Computed values

[r²SCAN] Cu2Co2Al7 (C2/m, #12): mean separation ⟨d⟩ between cobalt and its 10 closest neighbors = 2.555 Å
[TASK] Li4SeO5 (C2/c, #15), (001) surface, film thickness 3.9 Å: E_vac − E_VBM = 5.5 eV
[r²SCAN] Zn2SnSiN4 (I-4), neutral Sn vacancy, 40-atom cell: theoretical widest band gap in the vicinity of the Fermi level = 0.821 eV, theoretical gap between the highest occupied and lowest unoccupied levels = 0.821 eV
[HSE] Ti2Cu3Al (P63/mmc, #194), (10-10) surface, film thickness 4.3 Å: WF = 3.9 eV
[r²SCAN+D3(BJ)-ATM] In3GaP4 (I-42m): cell volume per atom = 24 Å^3/atom
[PET-OMat-S (machine-learned potential)] Ba2AgZn3Sb4 (P-4m2, #115): heat of formation = -0.5 eV per atom
[WC] Sr2CuO3 (Immm, #71): density of states within about 0.4 eV of the Fermi energy = 0.130 states/eV per atom
[GGA-PBEsol] Pb7S5Se2 (I4/mmm, #139), neutral sulfur monovacancy (site 1 of 3), 28-atom simulation cell: theoretical gap between the highest occupied and lowest unoccupied levels = 0.000 eV